Computed values

first transition state in the aqueous cleavage of the Ge-Ge bond of GeH(GeH3)(OH)-GeH3 (a cluster model of germanium) by OH⁻ with N(CH3)4⁺, 3 further explicit waters, etchant at 1 mol/L, its parts already together, associative path; at this point: Ge-O forms and H transfer
functional: B3LYP-D4/C-PCM
Ge-Ge distance (bond to the leaving group): 2.431 Å
magnitude of the imaginary frequency: 870 cm-1
Ge-O distance (forming bond): 2.740 Å
angle between the forming bond and the bond to the leaving group: 78 degrees

free-standing Hf0.5Zr0.5O2 slab (parent phase: polar orthorhombic Pca21, orientation: (100), cation layers: 6), c as polar axis, alternating Hf and Zr planes, 1×2 cell, no passivation, 2 Gd for Hf with 1 O vacancy per cell of 51 Å², dopants in the sub-surface cation layer at the face lower in vacuum level before doping
functional: r²SCAN+rVV10
remark: not checked against measurements; the doped film is only metastable
mean change on doping in the bond vectors of cation layer 1 (counted from the face with the higher vacuum level before doping): 0.01 Å
mean change on doping in the bond vectors of cation layer 2 (counted from the face with the higher vacuum level before doping): 0.01 Å
mean change on doping in the bond vectors of cation layer 3 (counted from the face with the higher vacuum level before doping): 0.03 Å
mean change on doping in the bond vectors of cation layer 4 (counted from the face with the higher vacuum level before doping): 0.13 Å
mean change on doping in the bond vectors of cation layer 5 (counted from the face with the higher vacuum level before doping): 0.35 Å
mean change on doping in the bond vectors of cation layer 6 (counted from the face with the higher vacuum level before doping): 0.43 Å

m-ZrO2(-111) surface without adsorbates, band of the symmetric C-H stretch of CH3 bonded to N (one mode per cell) at the reacting site after the step SiMe3(NMe2) → SiMe3* + NMe2*, 1.3 nm² surface cell
functional: r²SCAN+rVV10
remark: not checked against measurements; the product may have lower forms
infrared intensity (per cell, field normal to the surface): 14 km/mol

O4 Sn1 Zn2 [No. 91], Ag(i)
functional: r2SCAN
remark: the guest may have taken a host atom's site; this charge state isn't settled
Bader charge of the Ag atom (defect charge +3): 1.18 e